A sodium dopant on an aluminum site in α-Al2O3 in R-3c (charge +1, spin 3/2, about C3 symmetry, nucleus: Na with 6 O at 2.12 to 2.23 Å, part of the defect, 2.12 Å from the atom with the most spin) was studied in r2SCAN on HSE06 geometries (remark: the ground state is unsure), where its ²³Na quadrupolar coupling constant C_Q equals 1.89 MHz and its net spin within the atom's Voronoi cell equals 0.035 electrons.